crystal; system; functional; remark; change in the electron barrier on polarization switching (pointing away from the electrode minus toward it) [eV]
shorted capacitor of wurtzite Al0.67Sc0.33N (0001) on Mo(110) and under Al(111); 8 cation planes thick, ordered alloy with zigzag chains of the rarer cation, bcc Mo and fcc Al strained to fit the film, abrupt single-domain model, at the bottom electrode; TASK on r2SCAN+rVV10 geometries; "the same calculation in r2SCAN+rVV10 missed its lab check; an electrode reconstructed; includes any change in the interface's bonding"; -0.46